Simulation summary

Within rev-vdW-DF2, the reaction MoO2Cl2* → MoO2Cl* + Cl* on Mo(110) precovered with 6.2 O per nm² (1.12 nm² cell) (remark: this method missed its lab check on clean surfaces' barriers; the layer rearranges into a higher form than its reference, and a lower one may exist; an adsorbed state may be short-lived; it may split as it lands; no saddle, and the path may rise further) is found to have a barrier along the proposed path, relative to the adsorbed reactant of 0.02 eV.